First-principles data

LaPtI (lanthanum platinum iodide) in P-3m1, biaxially strained by +2.25% in the (0001) plane by rVV10 (remark: without LO-TO splitting) => highest zone-center phonon frequency 156 cm-1
Al2HfN2 in R-3m, on the lattice of Sc2HfN2 by BEEF-vdW (remark: without LO-TO splitting) => highest zone-center phonon frequency 321 cm-1